Na3LaU2Se6 (sodium lanthanum uranium selenide) (space group C2/m) by r2SCAN+rVV10 -> La-site V_zz 3.50 ×10²¹ V/m², EFG asymmetry parameter η at the La site 0.08, unsigned quadrupole coupling constant (QCC) of La 17.4 MHz, highest nuclear quadrupole resonance frequency of lanthanum 3.74 MHz